When Co₄Ni₅Cu [Cm] is calculated with PET-OMat-S (machine-learned potential), the compression modulus is 191 GPa.

When the point defect P_{S} (site 1 of 8) in TaW₂MoS₈ [Cm] (1 out of 32) is calculated with HSE06+D3(BJ), the density of states N(E) averaged over approximately EF ± 0.4 eV is 0.230 states/eV per atom.

When the point defect Feᵢ× in Na₄FeO₃ [Cc] (48-atom simulation cell) is calculated with GW (G₀W₀@r2SCAN) (remark: doubtful), the theoretical widest band gap in the vicinity of the Fermi level is 0.787 eV and the theoretical E_gap (HOMO-LUMO) is 0.587 eV.

We ran PET-MAD-S 1.6 (machine-learned potential) on the (110) surface of Cu5Al4 [I4/mmm] (16.7 Å film) and found that its specific surface energy is 1.46 J/m².